First-principles data

An O atom (bonded to 2 In and 1 Ga; 2.90 Å from the defect) at interstitial H (charge -1; as H on metal; nearest metals In at 1.9 Å, Zn at 1.9 Å, Zn at 2.5 Å, In at 3.2 Å and In at 3.3 Å) in a-InGaZnO4 obtained at a quenching rate of 3 K ps⁻¹ was studied in HSE06 on r²SCAN geometries (remark: such values missed their lab check; a learned potential made the glass; usually not the lowest form at this charge; includes a lasting rearrangement of the glass), where its quadrupole coupling C_Q of ¹⁷O equals 4.09 MHz.